hexagonal ZrSi₂ [P6₄22], on the lattice of TaSi2 by PET-OMat-S (machine-learned potential) → compression modulus 202 GPa
tetragonal Al₇N₂P₅ [I4̄m2] by PET-OMat-S (machine-learned potential) → compression modulus 100 GPa